Simulation summary

Crystal & System & Theory & Remark & Vacuum level at the polarization's positive face minus that at its negative face [eV] \\
\hline
Pca2_1 Hf0.5Zr0.5O2 (111) slab in vacuum (10 cation layers) & polar axis along c, alternating Hf and Zr planes, 4 H2O adsorbed on each surface and 1 H⁺ transferred from the positive to the negative surface per 45 Å² cell & r2SCAN on r2SCAN+rVV10 geometries & not checked against measurements; some molecules are loosely bound and turn easily; sensitive to the arrangement of H & 0.85 \\
Pca2_1 ZrO2 (111) slab in vacuum (6 cation layers) & P ∥ c, OH⁻(ads) on the P+ face and H⁺(ads) on the P− face, 1 of each per 46 Å² cell & PBEsol on r2SCAN+rVV10 geometries & not checked against measurements; sensitive to the arrangement of H & 0.41 \\